We ran DFT (r2SCAN) on VAgSrTe3 (space group P21/m) and found that its unit-cell parameter a is 8.315 Å, its cell length b is 4.268 Å, its unit-cell edge length c is 9.854 Å, its ρ is 6.203 g cm⁻³, its mean distance to the closest neighbouring atom is 2.885 Å and its angle between the a and c axes of the conventional cell is 105.6 degrees. We ran DFT (r2SCAN) on Cu8Pt6CoFe (space group P-1) and found that its net spin moment is 0.34 μB per atom. When the (010) surface of Hg3SeTe2 (space group Imm2) (20.3 Å film) is calculated with Stillinger-Weber (force field), the specific surface energy is 0.44 J/m². We ran SevenNet-0+D3(BJ) (machine-learned potential) on Pd2GeO6 (space group C2/m) (remark: without LO-TO splitting) and found that its maximum zone-center phonon frequency (no LO-TO splitting) is 525 cm-1. We ran DFT (PBEsol) on the (010) surface of RbTlCdSe2 (space group C2/m) (6.6 Å film) and found that its specific surface energy is 0.30 J/m². When BaPt4In6 (space group I-42m) is calculated with DFT (PBEsol) (remark: without LO-TO splitting), the maximum zone-center phonon frequency (no LO-TO splitting) is 201 cm-1. When the (010) AgAuK2O4 surface (space group Amm2) (film 4.3 angstroms in thickness) is calculated with HSEsol (remark: doubtful: it includes the strain energy of another functional's geometry), the specific surface energy is 0.16 J/m². When Pt substituting for Pd (site 1 of 5) in MgPd14Sb (space group P4/mmm) (1 in 28) is calculated with DFT (r2SCAN), the DOS within ~0.4 eV of E_F is 1.107 states/eV per atom. When the (010) SnCuPd4 surface (space group C2/m) (film 8.6 angstroms in thickness) is calculated with hybrid DFT (HSE06), the E_vac − E_F is 4.31 eV. When the (110) Ti2UO6 surface (space group C2/m) (film 13.7 angstroms in thickness) is calculated with DFT (PBEsol) (remark: doubtful), the DOS within ~0.2 eV of E_F is 0.788 states/eV per atom and the spin polarisation near the Fermi level is 96.47 %. We ran HISS on Pd4Cr (space group I4/m) (remark: not the ground state) and found that its computed band-gap energy is 0.00 eV. We ran DFT (PBEsol) on Sn2Pb2S3Se (space group P4mm) (remark: without LO-TO splitting) and found that its maximum zone-center phonon frequency (no LO-TO splitting) is 202 cm-1. We ran DFT (PBEsol) on a neutral S-on-Sb antisite (site 3 of 3) in a sheet of Sb6STe8 (30-atom cell) (remark: doubtful) and found that its E_vac − E_F is 5.11 eV. When a neutral S-on-Se antisite (site 8 of 9) in Ti2Sn3SSe9 (space group P1) (30-atom cell) is calculated with r2SCAN+D3(BJ), the DOS within ~0.4 eV of E_F is 0.302 states/eV per atom. We ran hybrid DFT (HSE06) on I substituting for Te (next to 2 Mg and 2 Zn) in MgZn3STe3 (space group Pm) (1 in 12) and found that its computed ε(lowest unoccupied) − ε(highest occupied) is 0.000 eV. When the (110) In2Y3Sr surface (space group Pmc21) (film 4.7 angstroms in thickness) is calculated with hybrid DFT (HSE06), the computed band-gap energy is 0.00 eV. When the (001) PtSrH4 surface (space group Immm) (film 14.0 angstroms in thickness) is calculated with GLLB-SC, the computed min. direct gap is 4.261 eV. When Cu11NiLa (space group P-1) is calculated with HSE12s, the DOS within ~0.4 eV of E_F is 0.261 states/eV per atom. When the (110) NiTaTi2 surface (space group P4/mmm) (film 6.3 angstroms in thickness) is calculated with DFT (r2SCAN), the DOS within ~0.2 eV of E_F is 1.224 states/eV per atom. We ran BEEF-vdW on SnInMg2Sr (space group I4mm) (remark: doubtful: it includes the strain energy of another functional's geometry) and found that its ΔE_f is -0.35 eV atom⁻¹. When iron on the gold site (FeAu) in AlAu (space group Pnma) (12.5% Fe substitution) is calculated with DFT (r2SCAN) (remark: doubtful), the net spin magnetisation per cell is 1.817 μB. When the (001) AuSrP surface (space group P213) (film 13.1 angstroms in thickness) is calculated with hybrid DFT (HSE06), the computed min. direct gap is 1.039 eV. We ran MACE-MPA-0 (machine-learned potential) on oxygen on the nitrogen site (ON) (next to 3 In, 1 Sc and 2 Y) in InScYN3 (space group P2/m) (1-in-12 replacement) and found that its ΔE_sub is -3.22 eV. We ran optB88-vdW on In substituting for Au (site 2 of 2) in Sr5Au2Ag (space group Fmmm) (1 in 8) and found that its DOS within ~0.4 eV of E_F is 0.690 states/eV per atom. When nickel on the vanadium site (Ni_V) in A15 trivanadium silicide (1-in-24 replacement) is calculated with r2SCAN+rVV10, the ΔE_sub is -0.31 eV. We ran HSEsol on the (10-11) BiSc6O12 surface (space group R-3) (film 11.9 angstroms in thickness) (remark: doubtful: it includes the strain energy of another functional's geometry) and found that its specific surface energy is 1.33 J/m². When manganese carbodiimide (space group R-3m) is calculated with DFT (PBEsol), the largest on-site spin moment is 4.087 μB. We ran DFT (PBEsol) on Ti2HfGeO8 (space group Immm) and found that its ΔE_f is -2.83 eV atom⁻¹. We ran HSE12 on antimony on the tellurium site (SbTe) (site 3 of 4) in Mo3TiTe8 (space group Pmm2) (1-in-16 replacement) and found that its DOS within ~0.4 eV of E_F is 0.209 states/eV per atom. We ran DFT (r2SCAN) on lithium on the palladium site (LiPd) in Ga4Ag2PdBa (space group R-3m) (1-in-4 replacement) and found that its unit-cell parameter a is 4.414 Å, its unit-cell edge length c is 29.72 Å, its avg. dopant–NN distance (8 neighbors) is 2.870 Å and its change in average atomic volume is 0.890 %. We ran DFT (PBEsol) on Br substituting for Se (site 2 of 3) in Na2GeSe3 (space group P21/c) (1 in 24) and found that its net spin magnetisation per cell is 1 μB and its largest on-site spin moment is 0.195 μB. We ran DFT (r2SCAN) on the (110) surface of B2CS (space group I-42d) (10.2 Å film) and found that its computed min. direct gap is 1.454 eV.